DFT results

At the r²SCAN+D3(BJ) level, neutral antisite selenium on the hafnium sublattice (Se_Hf) in HfZrS₂Se₂ [P2₁/m] (pure-element reservoirs, 24-atom supercell) shows an E_f of 5.98 eV.
At the HSE06 hybrid DFT level, a neutral gallium vacancy defect (Vac_Ga) (site 1 of 2) in Ga₄Al₃As₇ [R3] (pure-element reservoirs, 56-atom supercell) (remark: doubtful: it includes the strain energy of another functional's geometry) shows an E_f of 4.70 eV.
According to MACE-MPA-0 (machine-learned potential), a neutral Pt vacancy (site 2 of 3) in La2ScPt4Ga3 [P-4m2] (30-atom cell, from the pure elements) has an E_f of 1.69 eV.
According to r2SCAN meta-GGA, a neutral cobalt vacancy defect (Vac_Co) in RhCo₂Al₄ [R-3m] (pure-element reservoirs, 28-atom supercell) has an E_f of 0.48 eV.
At the mBEEF level, a neutral Pt vacancy in MgPt4Pd4 [I4/mmm] (27-atom cell, from the pure elements) (remark: doubtful: it includes the strain energy of another functional's geometry) shows an E_f of 1.50 eV.
At the MACE-MPA-0 (machine-learned potential) level, a neutral oxygen interstitial (Oᵢ) in Ag₆Cu₅Al [Amm2] (pure-element reservoirs, 36-atom supercell) shows an E_f of -2.32 eV.
At the r2SCAN meta-GGA level, a neutral Mo vacancy in Mo2P3 [P-6m2] (35-atom cell, P-rich) shows an E_f of 2.45 eV.
According to HSE06 hybrid DFT, neutral antisite gold on the silver sublattice (Au_Ag) (next to 6 Ag and 6 In) in Au₃Ag₅In₄ [P3m1] (pure-element reservoirs, 48-atom supercell) (remark: doubtful: it includes the strain energy of another functional's geometry) has an E_f of -0.27 eV.